Calculated properties

The (110) surface plane of OsRuAs4 (space group P2/m) (film thickness 10.6 Å) was studied in GGA-PBE, where its surface formation energy equals 1.27 J m-2.

The (0001) surface plane of hexagonal Ti3Sn (film thickness 4.8 Å) was studied in PET-OMat-S (machine-learned potential), where its surface formation energy equals 1.33 J m-2.

Within LAK, the (100) surface plane of FeTeS (space group Pmn21) (film thickness 7.2 Å) (remark: doubtful: it includes the strain energy of another functional's geometry) is found to have a surface formation energy of 0.94 J m-2.

The (10-10) surface plane of LiTlGe (space group P63mc) (film thickness 3.9 Å) was studied in MACE-MPA-0 (machine-learned potential), where its surface formation energy equals 0.53 J m-2.

The (100) surface plane of OsSb2 (space group Pnnm) (film thickness 8.9 Å) was studied in SevenNet-0 (machine-learned potential), where its surface formation energy equals 1.61 J m-2.

Within GGA-PBEsol, the (110) surface plane of LiRh2As (space group Fm-3m) (film thickness 8.3 Å) is found to have a surface formation energy of 1.24 J m-2.

Within optB88-vdW, the (010) surface plane of Ta2VC3 (space group Immm) (film thickness 8.7 Å) (remark: doubtful: it includes the strain energy of another functional's geometry) is found to have a surface formation energy of 1.63 J m-2.

The (010) surface of Ti2CN (space group Cmmm) (4.2 Å film) was studied in GGA-PBEsol, where its surface formation energy equals 1.81 J m-2.

The (010) surface of Ga3Al2P4As (space group Cm) (7.8 Å film) was studied in GGA-PBEsol, where its surface formation energy equals 0.87 J m-2.

The (110) surface of chalcopyrite CuInS2 (space group I-42d) (5.8 Å film) was studied in MACE-MPA-0 (machine-learned potential), where its surface formation energy equals 0.41 J m-2.

The (110) surface of NbRu2Al (space group Fm-3m) (4.4 Å film) was studied in GGA-PBEsol (remark: doubtful: it includes the strain energy of another functional's geometry), where its surface formation energy equals 2.67 J m-2.

Within MACE-MPA-0 (machine-learned potential), the (110) surface plane of Ni2Cu3 (space group I4/mmm) (film thickness 5.3 Å) is found to have a surface formation energy of 1.71 J m-2.

The (100) surface plane of LaScTe (space group P4/nmm) (film thickness 8.9 Å) was studied in r²SCAN, where its surface formation energy equals 0.87 J m-2.

The (100) surface plane of LaIrSi3 (space group I4mm) (film thickness 4.3 Å) was studied in GGA-PBE, where its surface formation energy equals 1.30 J m-2.

Within MACE-MPA-0 (machine-learned potential), the (010) surface plane of Ti2PtNiSi2 (space group P21/m) (film thickness 7.4 Å) is found to have a surface formation energy of 2.29 J m-2.

Within GGA-PBE, the (111) surface of NaTl-type LiZn (space group Fd-3m) (7.0 Å film) (remark: doubtful: it includes the strain energy of another functional's geometry) is found to have a surface formation energy of 0.87 J m-2.

The (010) surface plane of B27 TiSi (film thickness 9.1 Å) was studied in PW91 (remark: doubtful: it includes the strain energy of another functional's geometry), where its surface formation energy equals 1.94 J m-2.

The (100) surface plane of Nb2WMo2 (space group C2/m) (film thickness 13.0 Å) was studied in GGA-PBEsol, where its surface formation energy equals 2.99 J m-2.

The (11-20) surface plane of ordered Cs0.5K0.5Br (space group R-3m) (film thickness 5.0 Å) was studied in SCAN (remark: doubtful: it includes the strain energy of another functional's geometry), where its surface formation energy equals 0.18 J m-2.

The (11-20) surface plane of CoAlO3 (space group R-3) (film thickness 9.6 Å) was studied in PBE+U (remark: doubtful: it includes the strain energy of another functional's geometry), where its surface formation energy equals 2.25 J m-2.

Within GGA-PBE, the (010) surface plane of CoNiGeSi (space group Pmc21) (film thickness 11.6 Å) (remark: doubtful: it includes the strain energy of another functional's geometry) is found to have a surface formation energy of 2.30 J m-2.

Within r²SCAN, the (100) surface plane of Sn2CGe (space group Pmn21) (film thickness 5.8 Å) is found to have a surface formation energy of 0.99 J m-2.

The (001) surface of Ta2NbC3 (space group I4/mmm) (20.0 Å film) was studied in PET-OMAD-S (machine-learned potential), where its surface formation energy equals 1.55 J m-2.

The (11-20) surface of GaAl4P3Sb2 (space group R3m) (8.1 Å film) was studied in GGA-PBEsol, where its surface formation energy equals 0.62 J m-2.